Task: estimate the r2SCAN ΔSCF on r2SCAN+rVV10 geometries result for a surface Al atom (bonded to 5 O; 1.4 Å below the surface's top heavy atom) of amorphous Al₂O₃ surface with OH at an areal density of 7.2 nm⁻² (remark: one small patch, and a learned potential made the glass; the surface is metastable, as it has a lower form; its calibration, in a metal, may not carry over).
Answer: Al 2p3/2 CEBE (vs. vacuum, calibrated to one measured line) 79.40 eV